Calculated properties

Compound  Functional  Ti-C bond length in the transition state (breaking bond) [Å]  ν_imag of the transition state (magnitude, slab frozen) [cm-1]  Transition-state net Bader charge of the adsorbate [e]  ZPE(TS) − ZPE(reactant state) [eV]
the reaction Ti(CH3)(Cp)* → Ti(Cp)* + CH3* on Si/Ti-terminated C54-TiSi2(131) (axes a < b < c)  rev-vdW-DF2  3.96  21  0.15  -0.03